First-principles data

- orthorhombic Sr2OCl2 (Cmmm), fixed Ba2OCl2 cell: HSE06@PBE theoretical band-gap energy 4.6 eV
- orthorhombic ordered Ba0.6Sr0.4CrO3 (Cmmm): PBE+U theoretical Eg sampled on the k-grid (possibly larger than the full-zone gap, set to 0 when less than 0.1 eV) 0.00 eV
- tetragonal SmPd2Ga2 (I4/mmm), -0.8% uniaxial deformation along [100]: DFT (r2SCAN) (remark: doubtful: the cells may be in different spin or electronic states, so their differences needn't come from the stated change) total magnetic moment per atom 1.2 μB per atom
- monoclinic ordered Hf0.5Ti0.5O2 (C2/m), +2% (010) biaxial strain: r2SCAN+D3(BJ)-ATM theoretical band-gap energy 3.1 eV [expt.: Hf0.5Ti0.5O2 (orthorhombic, Pbcn): optical gap = 3.42 eV (film, as deposited, indirect allowed transition, XPS Hf:Ti 0.48:0.52, optical absorption)]